DFT results

crystal	space group	system	theory	remark	diffusion activation energy at the equilibrium vacancy concentration under Zr-rich conditions [eV]	diffusion activation energy at the equilibrium vacancy concentration under B-rich conditions [eV]
zirconium diboride	P6/mmm, No. 191	vacancy-assisted Ca migration, at a Zr lattice site with a paired Zr vacancy, rich limits bounded by the pure elements or by spontaneously forming vacancies, no competing compounds included	PBEsol on r2SCAN geometries	the same calculation in r2SCAN missed its lab check; may not be converged with the cell's size; diffusion in real samples may be far faster	11.81	8.56